[GGA-PBE] Hf2GeTiO8 (P-4m2), on the lattice of Hf2ZrTiO8: average nearest-neighbor distance = 2.004 angstrom, average distance from the Ge site to its 4 nearest neighbors = 1.986 angstrom